Si_C near the interface of SiO₂ with the polar (0001) and (000-1) faces of 4H-SiC, 3.0 Å into 4H-SiC from interface 2 (C face, (0001̄), 4H-SiC/SiO₂), site bonded to 4 Si
functional: DFT-HSE06
remark: one site in one model
net spin moment (charge state +1): 1 μB
length of the Si atom's shortest bond, to C (charge state +1): 1.837 Å
intrinsic atomic orbital (IAO) charge of the Si atom (charge state +1): 0.90 e
largest Hirshfeld spin of one atom, on Si (charge state +1): 0.22 μB

CH₃O/Rh(211)
functional: RPBE//rev-vdW-DF2
remark: the same calculation in rev-vdW-DF2 missed its lab check
formation energy (against CH4(g), H2O(g) and H2(g)): 1.11 eV

rearranged variant of OH/a-Al₂O₃ after 0.9 Br-for-OH substitutions per nm², reaction OH(surface) + HBr(g) → Br(surface) + H2O(g), lateral cell area of 1.11 nm²
functional: RPBE//r2SCAN+rVV10
remark: not checked against measurements; one patch of a glass that a learned potential made
mean reaction energy (from zero up to this coverage): -0.25 eV

the gas-phase reaction PH2Br → PH + HBr
functional: ωB97M-V
magnitude of the transition state's imaginary frequency: 690 cm-1
P-H distance in the transition state (breaking bond): 2.360 Å
P-Br distance in the transition state (breaking bond): 2.541 Å
Br-H distance in the transition state (forming bond): 1.439 Å

reaction CuCl* → Cu* + Cl* on Al-terminated θ-CuAl2(001) precovered with 15.7 Al per nm², simulation cell of 1.46 nm² in the surface plane
functional: harmonic transition-state theory on rev-vdW-DF2
remark: this method missed its lab check on clean surfaces' barriers; the surface itself rearranges
log10 of the reaction probability per collision from the gas (300 °C): 0.0

tetragonal (P42/nmc) ZrO₂ with uncompensated O vacancies on 3.12% of the O sites, supercell of Zr₃₂O₆₂, σij = 0 for all components
functional: DFT-PBEsol
remark: the same calculation in r2SCAN+rVV10 missed its lab check
energy relative to the polar Pca21 phase: 20.1 meV per formula unit

HfO2/SiO2 on Si(001), interstitial H (charge +1; 0.9 Å into the Si from the Si/SiO2 interface at the channel's upper face; nearest its centre are H at 0.0 Å, Si at 1.6 Å and Si at 1.6 Å) in a stack
functional: PBEsol on HSE06 geometries
remark: atoms' shifts narrowly missed their lab check; one small model of the interface
initial-state Si 2p binding-energy shift caused by the defect (one atom 3.2 Å from the defect's centre, the higher in value of 2 sorts there): 0.54 eV
initial-state Si 2p binding-energy shift caused by the defect (mean over 2 atoms 3.4 Å from the defect's centre): 0.39 eV
initial-state O 1s binding-energy shift caused by the defect (one atom 3.5 Å from the defect's centre): 0.34 eV
initial-state O 1s binding-energy shift caused by the defect (one atom 3.7 Å from the defect's centre): 0.26 eV
initial-state O 1s binding-energy shift caused by the defect (one atom 3.8 Å from the defect's centre): 0.33 eV
initial-state Si 2p binding-energy shift caused by the defect (one atom 3.9 Å from the defect's centre): 0.30 eV

the second transition state in the aqueous cleavage of the Si-O bond of Si(OH)2F-OSi(OH)3 (a cluster model of SiO2) by OH⁻, 1 further explicit water, etchant at 1 mol/L, associative path; at this point: Si-O breaks
functional: B3LYP-D4/C-PCM
Si-O distance (bond to the leaving group): 2.322 Å
magnitude of the imaginary frequency: 141 cm-1